Calculated properties

## BrCaClH4O2 (Cm)
AM05 results
mean electron mass: 0.46 m_e

## AlBr2I (P-1), at 2 GPa
r2SCAN+D3(BJ) results
volume: 30.9 Å³/atom